Simulation summary

layered lithium niobite | HSE | computed widest gap near the Fermi level 2.393 eV | computed gap between filled and empty levels 2.393 eV
chalcopyrite magnesium silicon phosphide, Ir replacing Si, site fraction 1/10 | HSE | computed widest gap near the Fermi level 0.555 eV | computed gap between filled and empty levels 0.301 eV | net spin moment of the cell 1 μB | largest spin moment on one atom 0.349 μB; vs measured: undoped MgSiP2 (chalcopyrite, I-42d): band gap 2.03 eV (298 K, pseudodirect, E perpendicular to c, photoconductivity)
NiIrBa2O6 in Fm-3m, Cu replacing Ni, site fraction 1/4 | HSE12 | computed widest gap near the Fermi level 0.713 eV | computed gap between filled and empty levels 0.000 eV | net spin moment of the cell 19 μB | largest spin moment on one atom 1.780 μB
Al4GaP2As3 in R3m, Cd replacing Ga, site fraction 1/4 | MVS (remark: doubtful: the moment doesn't fit the electron count, so bands are partly filled on this k-mesh) | computed widest gap near the Fermi level 1.445 eV | computed gap between filled and empty levels 0.000 eV
ZnCr2SnO6 in R3, neutral O vacancy (site 1 of 2), 40-atom cell | DD-RSH-CAM | computed widest gap near the Fermi level 3.239 eV | computed gap between filled and empty levels 3.239 eV | net spin moment of the cell 24 μB | largest spin moment on one atom 2.688 μB
HfSnS4 in P-3m1 | HSE06+D3(BJ) | computed widest gap near the Fermi level 1.958 eV | computed gap between filled and empty levels 1.958 eV
TlSbSe2 in P1, neutral Sb-on-Tl antisite (site 1 of 2), 32-atom cell | HSE | computed widest gap near the Fermi level 0.442 eV | computed gap between filled and empty levels 0.000 eV; vs measured: undoped TlSbSe2 (monoclinic, P21): band gap 0.82 eV (single crystal)
Zn4CdMg3S8 in P3m1, Ag replacing Mg (site 1 of 3), site fraction 1/9 | GGA-PBEsol | computed widest gap near the Fermi level 1.692 eV | computed gap between filled and empty levels 0.000 eV